The reaction MoO2Cl2 → MoOCl2* + O* at a full inhibitor layer of pinacolborane (bound by HBpin → BC6H12O2* + ½ H2; 2.6 per nm²) on pristine Mo(110) (1.54 nm² periodic slab model) was studied in r2SCAN+rVV10 (remark: not checked against measurements; from a constrained structure, not a true saddle; the top may be a constrained point on the way into the layer), where its apparent activation energy relative to the separated reactants equals 0.38 eV and its shift of the transition-state energy by the inhibitor, inhibited less uninhibited surface, each at its best site equals 5.54 eV.